Simulation summary

MgTiCo6C2 in P4/mmm, neutral Ti-on-Co antisite (site 1 of 3), 40-atom cell, from the pure elements; PBEsol; formation energy: 1.03 eV
ordered Hf0.75Zr0.25N in P4/mmm, tetragonal, neutral zirconium monovacancy, pure-element reservoirs, 32-atom supercell; PET-MAD-S 1.6 (machine-learned potential); formation energy: 2.23 eV
CHf2N in P4/mmm, tetragonal, neutral nitrogen monovacancy, pure-element reservoirs, 32-atom supercell; PBE; formation energy: 3.64 eV
ordered Ga0.5Al0.5As in Pmc21, orthorhombic, neutral aluminum antisite on the gallium site, pure-element reservoirs, 32-atom supercell; PBE+D3(BJ) (remark: doubtful: it includes the strain energy of another functional's geometry); formation energy: -0.23 eV
SSeW in Pm, monoclinic, neutral selenium monovacancy (site 3 of 4), pure-element reservoirs, 24-atom supercell; r2SCAN+D3(BJ); formation energy: 3.15 eV
half-Heusler LuNiSb in F-43m, neutral Ni vacancy, 24-atom cell, from the pure elements; PBEsol; formation energy: 0.88 eV
ordered Mg0.2Zn0.8O in Cm, monoclinic, neutral zinc monovacancy (site 3 of 4), pure-element reservoirs, 30-atom supercell; SevenNet-l3i5+D3(BJ) (machine-learned potential); formation energy: 5.65 eV
rock-salt AsY in Fm-3m, cubic, neutral yttrium monovacancy, Y-rich case, periodic cell with 32 atoms; LDA (remark: doubtful: it includes the strain energy of another functional's geometry); formation energy: 6.58 eV